Relaxed structures from a DFT study of interstitial H near the interface of amorphous La2O3 on amorphous SiO2

They can include metastable forms and reference structures, such as a clean host or a free molecule. Learned potentials proposed many of the starting structures, and made any amorphous part.

A periodic cell (HLa36O124Si35, net moment 1 μB), relaxed in r2SCAN:
196
Lattice="11 0 0 0 11 0 0 0 26.0342" pbc="T T T"
O 4.561 5.76 0.024
Si 1.36 3.882 0.068
La 4.88 10.437 0.076
O 5.726 8.087 0.274
O 0.925 8.183 0.356
La 1.327 0.857 0.482
O 7.394 10.836 0.576
O 9.959 0.432 0.81
La 8.708 2.978 0.778
O 2.726 3.33 0.828
O 0.111 3.289 0.909
La 10.316 6.416 0.917
O 2.997 10.43 1.103
La 2.799 7.017 1.4
O 6.094 3.241 1.523
O 8.769 4.955 2.197
La 7.234 8.962 2.445
O 5.369 10.535 2.441
O 0.892 6.09 2.607
O 9.503 8.27 2.581
O 8.587 2.014 2.849
La 6.436 5.302 2.767
O 1.29 0.926 2.933
O 4.08 5.694 2.936
La 10.044 0.024 3.283
La 2.682 3.788 3.321
La 6.339 1.512 3.412
O 2.728 8.272 3.394
La 3.111 10.584 3.504
O 6.392 7.473 4.007
O 4.061 2.196 4.111
La 0.156 7.546 4.235
La 9.577 3.863 4.264
O 7.904 10.245 4.363
O 6.926 4.02 4.525
O 0.968 3.601 4.875
O 0.35 9.838 4.89
O 10.087 1.597 5.047
La 4.006 7.12 4.97
O 3.552 4.89 5.612
O 10.031 5.723 5.658
La 1.222 1.447 5.808
O 6.322 1.393 5.756
La 7.441 8.537 6.036
O 2.987 10.649 5.992
O 1.8 7.322 6.078
La 5.305 3.434 6.152
La 8.445 0.965 6.489
La 1.402 5.089 6.727
O 5.266 8.141 6.858
La 1.197 9.361 7.072
O 8.751 3.126 7.51
O 9.249 8.061 7.463
O 10.6 0.234 7.749
O 1.536 2.763 7.727
O 7.375 10.23 7.693
La 4.782 10.491 7.705
La 8.849 5.69 7.834
O 6.245 4.932 8.076
O 4.978 1.989 8.29
O 10.916 5.196 8.621
O 2.701 9.912 8.658
O 2.882 5.378 8.85
La 4.859 6.747 9.012
La 10.54 2.735 9.117
La 9.284 9.75 9.141
La 7.019 2.939 9.216
La 3.203 3.064 9.33
O 5.076 9.051 9.79
O 8.83 1.345 9.988
O 8.602 4.431 10.107
La 1.118 6.025 10.472
O 0.342 8.597 10.516
O 1.205 3.508 10.735
La 2.693 9.52 10.844
O 2.957 1.145 11.005
O 3.1 7.192 11.136
O 6 6.522 11.161
H 3.857 0.905 11.29
O 8.529 9.905 11.433
O 6.49 2.435 11.547
O 4.13 3.82 11.581
La 6.412 8.832 11.603
La 8.047 5.401 12.032
La 8.51 1.176 12.204
Si 5.388 3.206 12.435
O 4.922 10.623 12.354
La 10.244 8.745 12.626
La 2.012 2.681 12.672
O 10.663 6.248 12.664
La 4.278 6.113 12.812
O 0.072 1.476 12.991
O 1.543 9.664 13.09
O 8.866 3.411 13.214
O 6.014 4.461 13.22
O 1.929 5.046 13.231
O 4.626 2.099 13.415
O 8.176 7.617 13.362
Si 4.787 0.479 13.693
Si 0.56 5.637 13.867
O 5.67 7.785 13.872
O 9.542 10.699 13.992
O 3.378 0.169 14.441
Si 10.63 0.798 14.415
Si 2.069 10.197 14.504
O 6.137 0.327 14.612
Si 7.118 7.765 14.587
Si 9.449 3.506 14.704
O 10.757 4.499 14.715
O 0.955 6.847 14.932
O 0.917 0.142 15.198
O 9.948 2.049 15.258
O 3.532 6.369 15.438
O 2.518 8.911 15.403
O 7.378 9.136 15.432
O 8.274 4.087 15.682
O 7.378 6.576 15.672
Si 2.233 7.375 15.768
Si 6.719 10.517 15.904
O 5.636 4.74 16.194
Si 7.235 5.13 16.352
Si 4.235 5.412 16.61
O 7.815 0.397 16.709
O 5.454 10.249 16.882
O 3.101 4.303 16.951
O 2.088 7.323 17.383
O 0.972 2.887 17.741
O 7.607 5.17 17.947
O 4.48 6.393 17.876
Si 8.285 1.157 18.048
O 9.895 1.337 18.13
O 7.567 2.602 18.18
Si 2.377 3.544 18.185
Si 3.341 7.424 18.425
Si 5.192 9.886 18.428
O 3.925 8.906 18.523
O 3.411 2.397 18.648
Si 10.755 2.555 18.766
O 9.764 3.837 18.916
Si 8.141 3.954 18.877
O 6.536 9.178 19.039
O 4.834 0.236 19.25
O 7.857 0.371 19.386
O 1.957 4.56 19.386
Si 3.767 1.31 19.789
O 2.878 6.948 19.871
Si 7.597 9.926 20.02
O 0.374 2.181 20.227
O 2.428 0.535 20.264
O 9.039 9.216 20.255
O 7.614 4.075 20.402
Si 2.508 5.535 20.551
O 4.409 2.153 21.02
Si 1.105 1.007 21.087
O 3.841 4.808 21.096
O 0.324 8.207 21.227
O 0.043 10.804 21.176
Si 10.252 9.413 21.339
O 6.798 10.114 21.405
O 1.486 5.931 21.754
Si 4.399 3.522 21.878
Si 7.456 3.817 21.983
Si 1.33 7.481 22.276
O 2.854 8.093 22.271
O 5.881 3.861 22.381
O 1.643 1.534 22.522
O 8.018 2.359 22.46
O 8.16 4.999 22.811
O 9.543 9.413 22.78
Si 6.293 10.086 22.907
O 4.742 9.685 23.131
O 3.503 3.319 23.213
Si 3.862 8.359 23.487
O 6.376 0.556 23.575
Si 2.455 2.17 23.779
O 4.897 7.178 23.841
O 0.813 7.757 23.779
O 7.163 9.025 23.758
Si 7.567 1.649 23.863
O 8.987 7.123 24.029
Si 8.745 8.699 23.963
Si 8.316 5.659 24.279
O 8.801 0.837 24.55
O 1.352 2.965 24.686
O 3.366 1.303 24.794
O 0.954 10.329 24.756
O 7.008 2.717 24.903
O 3.032 8.653 24.862
O 6.869 5.931 25
Si 1.323 8.814 24.974
O 9.226 4.877 25.308
Si 5.533 6.813 25.32
O 9.17 9.302 25.399
La 4.874 3.481 25.697
O 1.377 5.46 25.927
Si 8.828 10.835 25.877

A periodic cell (HLa36O124Si35, charge -1), relaxed in r2SCAN:
196
Lattice="11 0 0 0 11 0 0 0 26.0342" pbc="T T T"
O 4.547 5.749 0.008
Si 1.341 3.898 0.072
La 4.872 10.439 0.11
O 5.685 8.087 0.277
O 0.921 8.197 0.366
La 1.295 0.878 0.475
O 7.373 10.815 0.58
O 9.938 0.417 0.823
La 8.692 2.986 0.81
O 2.7 3.334 0.835
O 0.09 3.291 0.898
La 10.303 6.437 0.973
O 2.977 10.481 1.103
La 2.797 7.018 1.421
O 6.085 3.22 1.523
O 8.748 4.944 2.237
La 7.21 8.95 2.496
O 5.352 10.538 2.458
O 0.886 6.134 2.643
O 9.483 8.261 2.577
La 6.409 5.272 2.785
O 1.241 0.96 2.903
O 8.557 1.997 2.851
O 4.058 5.659 2.924
La 10.031 0.018 3.302
La 6.321 1.501 3.449
La 2.624 3.776 3.354
O 2.841 8.303 3.37
La 3.048 10.618 3.511
O 6.416 7.415 4.004
O 4.048 2.195 4.089
La 0.082 7.539 4.305
La 9.495 3.854 4.355
O 7.905 10.189 4.413
O 6.886 3.946 4.527
O 0.9 3.623 4.919
O 0.393 9.832 4.857
La 4.026 7.119 4.965
O 10.004 1.575 5.062
O 3.541 4.866 5.596
O 9.903 5.791 5.643
O 6.262 1.305 5.809
La 1.132 1.442 5.897
O 1.806 7.319 6.049
O 2.929 10.752 5.985
La 7.53 8.475 6.088
La 5.27 3.422 6.178
La 8.44 0.942 6.569
La 1.445 5.09 6.765
O 5.298 8.15 6.775
La 1.151 9.306 7.121
O 9.584 8.236 7.357
O 8.746 3.152 7.484
La 4.759 10.606 7.47
O 10.684 0.308 7.69
O 7.369 10.162 7.705
O 1.518 2.812 7.754
La 8.909 5.788 7.896
O 6.168 4.914 8.072
O 4.95 1.983 8.251
O 10.942 5.287 8.619
O 2.876 9.681 8.603
O 2.911 5.393 8.853
La 4.885 6.746 8.987
H 6.362 9.294 9.023
La 10.546 2.805 9.172
La 7.017 2.97 9.191
La 9.364 9.764 9.224
La 3.18 2.967 9.4
O 5.542 9.2 9.563
O 8.837 1.354 9.955
O 8.626 4.418 10.083
La 1.21 6.061 10.479
O 0.308 8.95 10.496
O 1.139 3.708 10.748
O 2.555 1.232 10.897
La 2.599 9.82 10.85
O 3.176 7.366 11.102
O 5.971 6.532 11.172
O 6.518 2.502 11.518
O 8.494 9.97 11.503
O 4.122 3.833 11.558
La 6.495 8.789 11.716
La 8.057 5.435 11.988
La 8.515 1.226 12.197
O 4.882 10.514 12.335
Si 5.382 3.225 12.411
La 1.999 2.61 12.589
La 10.232 8.782 12.638
O 10.691 6.305 12.664
La 4.25 6.147 12.786
O 10.998 1.48 12.985
O 1.517 9.66 13.122
O 8.857 3.464 13.23
O 5.98 4.477 13.222
O 1.948 5.08 13.228
O 4.645 2.065 13.343
O 8.17 7.635 13.409
Si 4.765 0.448 13.619
Si 0.58 5.667 13.858
O 5.677 7.753 13.94
O 9.504 10.719 14.054
O 3.361 0.19 14.406
Si 10.599 0.825 14.429
Si 2.054 10.222 14.517
O 6.111 0.291 14.565
Si 7.124 7.761 14.647
Si 9.455 3.55 14.711
O 10.753 4.553 14.72
O 0.965 6.876 14.939
O 0.91 0.187 15.198
O 9.954 2.095 15.273
O 2.51 8.954 15.443
O 3.536 6.405 15.454
O 7.368 9.143 15.48
O 8.284 4.104 15.718
O 7.415 6.597 15.744
Si 2.233 7.408 15.776
Si 6.696 10.537 15.884
O 5.642 4.767 16.216
Si 7.243 5.142 16.386
Si 4.239 5.445 16.615
O 7.781 0.447 16.68
O 5.439 10.285 16.885
O 3.107 4.335 16.968
O 2.082 7.343 17.395
O 0.966 2.916 17.74
O 4.482 6.422 17.888
Si 8.274 1.175 18.025
O 7.596 5.179 17.987
O 9.885 1.357 18.105
O 7.553 2.614 18.198
Si 2.374 3.566 18.186
Si 3.336 7.448 18.43
Si 5.184 9.91 18.427
O 3.915 8.933 18.532
O 3.398 2.406 18.644
Si 10.747 2.567 18.754
O 9.756 3.844 18.931
Si 8.133 3.959 18.902
O 6.521 9.192 19.046
O 4.834 0.258 19.257
O 7.866 0.37 19.358
O 1.959 4.569 19.402
Si 3.763 1.329 19.79
O 2.87 6.968 19.876
Si 7.591 9.941 20.016
O 0.364 2.178 20.212
O 2.429 0.548 20.271
O 9.028 9.221 20.259
O 7.613 4.071 20.428
Si 2.512 5.554 20.557
O 4.402 2.182 21.015
Si 1.097 1.015 21.084
O 3.856 4.84 21.095
O 0.305 8.205 21.235
O 0.044 10.804 21.167
Si 10.242 9.42 21.342
O 6.803 10.156 21.405
O 1.486 5.94 21.761
Si 4.394 3.546 21.881
Si 7.451 3.81 22.009
Si 1.318 7.489 22.285
O 2.836 8.112 22.27
O 5.874 3.867 22.398
O 1.62 1.556 22.518
O 8.004 2.347 22.474
O 8.165 4.982 22.836
O 9.535 9.438 22.782
Si 6.283 10.099 22.904
O 4.732 9.692 23.103
O 3.477 3.348 23.199
Si 3.848 8.378 23.485
O 6.358 0.559 23.593
O 7.152 9.028 23.743
Si 2.436 2.198 23.774
O 4.874 7.189 23.838
O 0.806 7.76 23.788
Si 7.553 1.647 23.884
O 8.981 7.131 23.987
Si 8.735 8.705 23.956
Si 8.312 5.676 24.292
O 8.785 0.828 24.564
O 1.336 2.997 24.677
O 0.93 10.335 24.749
O 3.349 1.33 24.781
O 6.999 2.724 24.914
O 3.021 8.681 24.858
O 6.862 5.966 24.992
Si 1.311 8.826 24.982
O 9.211 4.913 25.342
Si 5.51 6.818 25.317
O 9.153 9.293 25.398
La 4.849 3.464 25.721
O 1.357 5.475 25.949
Si 8.809 10.823 25.891

A periodic cell (HLa36O124Si35, charge +1), relaxed in r2SCAN:
196
Lattice="11 0 0 0 11 0 0 0 26.0342" pbc="T T T"
Si 1.362 3.894 0.084
O 4.582 5.75 0.063
La 4.921 10.431 0.054
O 5.736 8.074 0.304
O 0.931 8.195 0.373
La 1.34 0.858 0.454
O 7.417 10.809 0.593
La 8.713 2.969 0.715
O 9.975 0.446 0.781
O 2.727 3.345 0.845
La 10.32 6.423 0.839
O 0.11 3.322 0.941
O 3.039 10.47 1.097
La 2.809 7.026 1.396
O 6.091 3.233 1.525
O 8.754 4.983 2.141
O 5.397 10.543 2.444
La 7.23 8.939 2.48
O 0.886 6.076 2.584
O 9.504 8.269 2.561
O 8.587 2.018 2.783
La 6.45 5.268 2.755
O 1.269 0.881 2.921
O 4.096 5.707 2.943
La 10.023 0.028 3.237
La 2.709 3.783 3.319
La 6.36 1.524 3.389
O 2.777 8.315 3.406
La 3.156 10.654 3.453
O 4.073 2.151 4.015
La 9.643 3.891 4.135
O 6.427 7.437 4.072
La 0.109 7.497 4.175
O 7.901 10.235 4.384
O 6.964 3.916 4.51
O 0.989 3.614 4.889
La 4.063 7.119 4.931
O 0.223 9.805 4.929
O 10.053 1.665 4.953
O 3.626 4.88 5.611
O 9.973 5.787 5.586
O 6.139 1.257 5.828
La 1.118 1.47 5.858
O 1.865 7.261 6.038
La 7.487 8.535 6.11
O 3.046 10.723 6.086
La 5.354 3.481 6.181
La 8.466 1.038 6.459
La 1.475 5.059 6.761
O 5.269 8.201 6.947
La 1.369 9.33 6.852
La 5.074 10.825 7.394
O 10.47 0.588 7.642
O 8.679 3.152 7.582
O 7.407 10.303 7.628
O 1.565 2.758 7.732
La 8.865 5.651 7.776
O 9.113 8.021 7.768
O 6.211 4.989 8.01
O 5.056 2.061 8.318
O 10.929 5.19 8.584
O 2.923 5.31 8.819
La 4.782 6.626 8.904
O 1.152 9.847 9.003
La 10.557 2.7 9.135
La 9.665 9.798 9.214
La 7.043 3.032 9.313
La 3.159 2.921 9.43
O 4.761 9.906 9.873
O 8.807 1.427 10.134
O 8.536 4.692 10.091
H 4.833 10.771 10.313
La 1.043 6.021 10.503
O 1.137 3.596 10.726
O 0.008 8.267 10.831
La 2.317 9.73 10.836
O 3.093 7.361 10.948
O 2.692 1.159 10.981
O 6.019 6.709 10.974
O 8.525 9.776 11.395
O 6.595 2.799 11.648
O 4.109 3.924 11.554
La 6.421 8.889 11.618
La 8.009 5.309 12.154
La 8.365 1.105 12.298
O 5.808 0.028 12.451
Si 5.347 3.396 12.478
La 1.98 2.578 12.599
La 4.121 6.252 12.709
O 10.487 6.15 12.762
O 10.954 1.491 12.928
La 10.156 8.646 12.867
O 1.88 5.126 13.139
O 1.463 9.609 13.07
O 8.855 3.384 13.279
O 5.87 4.699 13.275
O 7.985 7.598 13.325
O 4.648 2.243 13.44
Si 5.012 0.659 13.689
O 5.517 7.893 13.792
Si 0.528 5.618 13.881
O 3.555 10.992 14.009
O 9.602 10.68 14.105
Si 10.67 0.84 14.395
Si 2.159 10.217 14.377
Si 6.941 7.809 14.564
Si 9.473 3.511 14.756
O 10.816 4.461 14.779
O 6.065 0.619 14.932
O 0.941 6.894 14.885
O 1.121 0.319 15.028
O 9.976 2.05 15.297
O 2.544 8.957 15.339
O 7.238 9.232 15.3
O 3.504 6.384 15.41
O 8.282 4.194 15.664
O 7.21 6.646 15.676
Si 2.227 7.424 15.73
Si 6.657 10.56 16.005
O 5.598 4.73 16.221
Si 7.183 5.173 16.353
Si 4.192 5.423 16.598
O 7.822 0.279 16.861
O 3.048 4.328 16.948
O 5.399 10.175 16.944
O 2.068 7.41 17.341
O 0.955 2.864 17.759
O 7.582 5.188 17.942
O 4.426 6.418 17.857
Si 8.278 1.145 18.137
O 9.886 1.325 18.194
O 7.565 2.6 18.165
Si 2.361 3.531 18.182
Si 3.291 7.442 18.425
Si 5.171 9.873 18.505
O 3.419 2.389 18.612
O 3.904 8.901 18.637
Si 10.739 2.565 18.795
O 9.746 3.851 18.907
Si 8.122 3.964 18.863
O 6.546 9.198 19.077
O 4.83 0.244 19.298
O 1.945 4.51 19.414
O 7.841 0.423 19.51
Si 3.753 1.332 19.789
O 2.769 6.934 19.839
Si 7.602 9.939 20.064
O 2.406 0.571 20.261
O 0.344 2.211 20.267
O 9.052 9.232 20.257
O 7.587 4.072 20.388
Si 2.467 5.526 20.554
O 4.37 2.199 21.015
Si 1.09 1.03 21.101
O 3.831 4.861 21.106
O 0.332 8.219 21.246
O 0.042 10.817 21.204
Si 10.258 9.422 21.348
O 6.8 10.062 21.453
O 1.451 5.915 21.767
Si 4.376 3.563 21.877
Si 7.432 3.818 21.969
Si 1.322 7.466 22.288
O 2.862 8.047 22.294
O 5.862 3.874 22.387
O 1.637 1.549 22.537
O 7.987 2.357 22.453
O 8.141 5.003 22.794
O 9.527 9.408 22.781
Si 6.285 10.061 22.943
O 3.48 3.361 23.217
O 4.736 9.658 23.177
Si 3.865 8.319 23.51
O 6.355 0.542 23.594
Si 2.451 2.197 23.78
O 0.807 7.748 23.796
O 7.16 9.023 23.819
Si 7.547 1.641 23.852
O 4.913 7.15 23.869
O 8.989 7.116 24.043
Si 8.749 8.693 23.973
Si 8.316 5.647 24.262
O 8.783 0.832 24.546
O 1.345 2.966 24.711
O 3.377 1.337 24.793
O 0.987 10.324 24.753
O 6.993 2.707 24.9
O 3.036 8.612 24.889
O 6.889 5.913 25.029
Si 1.332 8.805 24.978
O 9.251 4.854 25.264
Si 5.552 6.799 25.347
O 9.204 9.296 25.401
La 4.864 3.475 25.678
O 1.389 5.47 25.92
Si 8.838 10.825 25.869

A periodic cell (HLa36O124Si35, charge -1), relaxed in r2SCAN:
196
Lattice="11 0 0 0 11 0 0 0 26.0342" pbc="T T T"
Si 1.362 3.921 0.051
La 4.902 10.448 0.104
O 5.709 8.097 0.267
O 0.931 8.223 0.354
La 1.337 0.898 0.465
O 7.401 10.85 0.574
O 9.966 0.463 0.789
La 8.715 3.014 0.782
O 2.721 3.357 0.812
O 0.111 3.322 0.882
La 10.32 6.45 0.935
O 3.008 10.486 1.09
La 2.816 7.047 1.404
O 6.11 3.266 1.499
O 8.78 4.96 2.209
O 5.378 10.561 2.448
O 9.488 8.247 2.536
La 7.232 8.983 2.522
O 0.9 6.151 2.624
O 8.58 2.025 2.835
La 6.438 5.331 2.765
O 1.28 0.978 2.882
O 4.08 5.687 2.909
La 10.069 0.051 3.265
La 2.643 3.807 3.329
O 2.871 8.318 3.348
La 6.326 1.558 3.39
La 3.084 10.624 3.519
O 6.419 7.458 4.032
O 4.058 2.221 4.075
La 9.522 3.85 4.318
La 0.059 7.54 4.265
O 7.962 10.188 4.427
O 6.896 4.031 4.501
O 0.42 9.851 4.797
O 0.929 3.628 4.893
O 10.08 1.583 5.023
La 4.018 7.134 4.961
O 3.535 4.886 5.581
O 9.94 5.77 5.635
O 6.367 1.427 5.712
La 1.21 1.448 5.868
O 1.789 7.323 6.004
O 2.983 10.723 5.977
La 5.277 3.418 6.14
La 7.509 8.492 6.135
La 8.462 0.927 6.484
La 1.419 5.112 6.721
O 5.25 8.148 6.845
La 1.069 9.315 7.044
O 9.6 8.279 7.298
O 8.776 3.145 7.46
O 10.673 0.378 7.696
O 1.587 2.814 7.729
O 7.387 10.205 7.69
La 4.722 10.459 7.685
La 8.867 5.7 7.855
O 6.167 4.845 8.062
O 4.964 1.95 8.262
O 10.913 5.215 8.595
O 2.633 9.813 8.595
O 2.874 5.421 8.828
La 4.907 6.765 8.978
La 10.56 2.72 9.081
La 7.029 2.904 9.161
La 9.32 9.743 9.182
La 3.253 3.123 9.318
O 5 9.077 9.785
O 8.845 1.34 9.961
O 8.605 4.406 10.053
La 1.098 6.03 10.464
O 0.294 8.706 10.495
O 1.227 3.53 10.711
La 2.658 9.531 10.799
O 2.989 1.153 10.963
H 3.889 0.903 11.243
O 5.924 6.519 11.167
O 3.014 7.214 11.18
O 6.493 2.506 11.515
La 6.424 8.829 11.533
O 8.526 9.955 11.458
O 4.115 3.852 11.59
La 8.022 5.434 11.946
La 8.501 1.207 12.183
O 5.014 10.693 12.315
Si 5.393 3.254 12.427
La 2.031 2.683 12.636
La 10.22 8.76 12.615
O 10.688 6.268 12.651
La 4.251 6.147 12.809
O 0.056 1.524 12.959
O 1.533 9.695 13.071
O 8.861 3.46 13.193
O 6.008 4.504 13.223
O 1.917 5.017 13.285
O 4.648 2.136 13.409
O 8.166 7.61 13.353
Si 4.823 0.516 13.661
Si 0.552 5.657 13.875
O 5.656 7.825 13.858
O 9.549 10.739 13.997
O 3.405 0.178 14.383
Si 10.632 0.851 14.389
Si 2.073 10.242 14.469
O 6.146 0.372 14.623
Si 7.102 7.783 14.565
Si 9.424 3.552 14.686
O 10.701 4.578 14.751
O 0.956 6.886 14.923
O 0.946 0.224 15.158
O 9.947 2.099 15.237
O 3.528 6.428 15.441
O 2.498 8.969 15.402
O 7.381 9.157 15.409
O 8.231 4.097 15.67
O 7.345 6.607 15.675
Si 2.223 7.429 15.758
Si 6.724 10.533 15.89
O 5.609 4.766 16.2
Si 7.21 5.155 16.337
Si 4.218 5.46 16.605
O 7.817 0.402 16.715
O 3.074 4.361 16.948
O 5.457 10.256 16.871
O 2.078 7.379 17.376
O 0.966 2.918 17.735
O 7.591 5.192 17.935
O 4.467 6.434 17.878
Si 8.284 1.18 18.04
O 9.893 1.364 18.116
O 7.561 2.622 18.17
Si 2.367 3.583 18.177
Si 3.328 7.467 18.42
Si 5.193 9.918 18.419
O 3.922 8.945 18.537
O 3.411 2.436 18.622
Si 10.747 2.584 18.753
O 9.755 3.865 18.901
Si 8.131 3.979 18.862
O 6.536 9.214 19.04
O 4.837 0.279 19.226
O 7.865 0.406 19.389
O 1.949 4.582 19.394
Si 3.77 1.352 19.766
O 2.851 6.984 19.86
Si 7.599 9.96 20.018
O 2.431 0.579 20.242
O 0.361 2.207 20.216
O 9.041 9.244 20.243
O 7.613 4.099 20.39
Si 2.506 5.569 20.546
O 4.412 2.2 20.992
Si 1.105 1.039 21.072
O 3.854 4.857 21.073
O 0.315 8.226 21.225
O 0.056 10.824 21.157
Si 10.253 9.44 21.331
O 6.805 10.15 21.404
O 1.489 5.957 21.756
Si 4.403 3.566 21.857
Si 7.46 3.841 21.974
Si 1.327 7.509 22.277
O 2.847 8.128 22.26
O 8.017 2.381 22.445
O 5.884 3.894 22.366
O 1.641 1.571 22.503
O 8.169 5.019 22.799
O 9.535 9.456 22.765
Si 6.286 10.127 22.903
O 4.735 9.721 23.103
O 3.494 3.366 23.179
Si 3.86 8.398 23.474
O 6.364 0.598 23.564
Si 2.454 2.216 23.759
O 4.9 7.218 23.817
O 0.811 7.784 23.778
O 7.158 9.071 23.758
Si 7.566 1.679 23.856
O 8.975 7.159 23.983
Si 8.741 8.736 23.951
Si 8.316 5.695 24.265
O 8.792 0.851 24.535
O 1.353 3.017 24.659
O 0.959 10.359 24.733
O 3.37 1.352 24.767
O 7.018 2.757 24.887
O 3.034 8.684 24.85
O 6.865 5.966 24.973
Si 1.325 8.847 24.971
O 9.225 4.926 25.302
Si 5.523 6.836 25.299
O 9.179 9.327 25.384
La 4.87 3.496 25.697
O 1.379 5.498 25.923
Si 8.83 10.857 25.872
O 4.546 5.775 26.012

A periodic cell (HLa36O124Si35, charge -1), relaxed in r2SCAN:
196
Lattice="11 0 0 0 11 0 0 0 26.0342" pbc="T T T"
Si 1.364 3.887 0.052
La 4.902 10.427 0.089
O 5.703 8.078 0.25
O 0.942 8.194 0.343
La 1.333 0.862 0.478
O 7.404 10.82 0.572
O 9.969 0.418 0.808
La 8.716 2.983 0.783
O 2.726 3.335 0.82
O 0.113 3.284 0.884
La 10.325 6.428 0.91
O 3.007 10.438 1.091
La 2.818 7.019 1.386
O 6.112 3.268 1.518
O 8.794 4.95 2.19
O 5.376 10.536 2.436
O 9.507 8.22 2.528
La 7.254 8.963 2.496
O 0.926 6.078 2.576
O 8.6 2.022 2.845
La 6.471 5.322 2.789
O 1.282 0.911 2.905
O 4.107 5.699 2.902
La 10.06 0.027 3.293
La 2.697 3.809 3.335
La 6.338 1.532 3.406
O 2.755 8.275 3.378
La 3.118 10.604 3.498
O 6.395 7.469 4.036
O 4.029 2.15 4.062
La 0.175 7.522 4.218
La 9.587 3.878 4.266
O 7.936 10.214 4.363
O 6.962 4.057 4.532
O 0.973 3.635 4.883
O 0.328 9.79 4.872
O 10.12 1.611 5.039
La 4.011 7.113 4.963
O 3.564 4.88 5.574
O 9.969 5.798 5.617
O 6.369 1.429 5.69
La 1.237 1.49 5.831
O 2.974 10.661 5.981
O 1.802 7.313 6.059
La 7.411 8.511 6.119
La 5.326 3.45 6.201
La 8.469 0.963 6.486
La 1.434 5.092 6.79
O 5.247 8.142 6.849
La 1.275 9.378 7.059
O 8.73 3.071 7.539
O 10.583 0.087 7.707
O 1.474 2.759 7.746
O 7.341 10.288 7.662
La 4.818 10.511 7.71
La 8.755 5.565 7.819
O 8.84 7.902 7.857
O 4.942 1.976 8.142
O 6.23 4.867 8.087
O 10.905 5.243 8.604
O 2.758 9.859 8.663
O 2.873 5.388 8.829
La 4.793 6.777 9.068
La 10.551 2.822 9.219
La 9.297 9.806 9.225
La 6.978 2.849 9.279
La 3.197 2.921 9.431
O 5.165 9.13 9.783
O 8.868 1.315 10.043
O 8.591 4.485 10.055
La 1.152 6.063 10.469
O 0.118 8.624 10.565
H 5.043 2.238 10.768
O 1.077 3.698 10.78
O 2.509 1.211 10.912
La 2.773 9.796 10.899
O 6.117 6.581 11.06
O 3.147 7.286 11.1
O 8.486 9.851 11.489
O 3.936 3.996 11.576
O 6.91 2.825 11.675
La 6.361 8.824 11.674
Si 5.315 3.171 12.113
La 7.915 5.205 12.095
La 8.575 1.202 12.284
O 4.796 10.472 12.418
La 1.994 2.623 12.605
O 10.69 6.288 12.694
La 10.26 8.755 12.713
La 4.191 6.097 12.827
O 0.016 1.456 13.066
O 5.826 4.465 13.081
O 1.549 9.709 13.131
O 4.676 2.06 13.199
O 8.997 3.426 13.304
O 1.926 5.051 13.334
O 8.179 7.556 13.365
Si 4.744 0.494 13.637
Si 0.566 5.685 13.914
O 5.674 7.711 13.905
O 9.504 10.731 14.128
O 3.339 0.3 14.449
Si 10.619 0.82 14.515
Si 2.079 10.258 14.536
O 6.096 0.335 14.575
Si 7.13 7.735 14.589
Si 9.514 3.558 14.805
O 10.746 4.631 14.862
O 0.97 6.957 14.927
O 0.91 0.143 15.275
O 10.022 2.108 15.376
O 2.585 8.982 15.428
O 7.365 9.147 15.386
O 3.531 6.415 15.457
O 8.263 4.093 15.724
O 7.415 6.602 15.731
Si 2.251 7.447 15.771
Si 6.701 10.524 15.856
O 5.639 4.779 16.206
Si 7.239 5.152 16.387
Si 4.233 5.449 16.612
O 7.789 0.414 16.677
O 5.454 10.24 16.862
O 3.102 4.338 16.961
O 2.088 7.381 17.388
O 0.977 2.892 17.74
O 4.478 6.422 17.887
Si 8.28 1.159 18.015
O 7.598 5.179 17.986
O 9.892 1.332 18.117
O 7.566 2.604 18.17
Si 2.38 3.558 18.179
Si 3.338 7.452 18.431
Si 5.202 9.899 18.412
O 3.42 2.409 18.63
O 3.93 8.93 18.552
Si 10.756 2.546 18.753
O 9.765 3.828 18.914
Si 8.142 3.946 18.883
O 6.54 9.182 19.031
O 4.856 0.259 19.225
O 7.861 0.372 19.356
O 1.96 4.554 19.398
Si 3.782 1.324 19.769
O 2.864 6.956 19.868
Si 7.605 9.934 20.002
O 2.447 0.544 20.245
O 0.373 2.166 20.214
O 9.047 9.222 20.235
O 7.619 4.051 20.408
Si 2.516 5.54 20.55
O 4.42 2.169 21
Si 1.12 1.001 21.072
O 3.86 4.825 21.087
O 0.312 8.188 21.216
O 0.071 10.786 21.159
Si 10.257 9.409 21.324
O 6.821 10.136 21.393
O 1.497 5.928 21.759
Si 4.407 3.532 21.869
Si 7.462 3.805 21.989
O 2.845 8.111 22.249
Si 1.329 7.482 22.269
O 5.887 3.858 22.384
O 1.653 1.531 22.507
O 8.024 2.349 22.466
O 8.17 4.991 22.803
O 9.541 9.423 22.76
Si 6.297 10.095 22.89
O 4.744 9.696 23.081
O 3.499 3.326 23.192
Si 3.863 8.377 23.457
O 6.378 0.557 23.573
O 7.163 9.031 23.741
Si 2.462 2.172 23.768
O 4.901 7.195 23.799
O 0.815 7.765 23.77
Si 7.571 1.644 23.871
Si 8.747 8.704 23.945
O 8.984 7.127 23.99
Si 8.315 5.666 24.267
O 8.806 0.829 24.55
O 1.358 2.965 24.67
O 0.957 10.339 24.737
O 3.379 1.31 24.778
O 3.04 8.671 24.834
O 7.012 2.714 24.905
O 6.862 5.942 24.97
Si 1.332 8.826 24.961
O 9.22 4.892 25.302
Si 5.519 6.815 25.284
O 9.179 9.296 25.38
La 4.874 3.479 25.71
O 1.378 5.461 25.897
Si 8.838 10.825 25.878
O 4.533 5.757 25.99
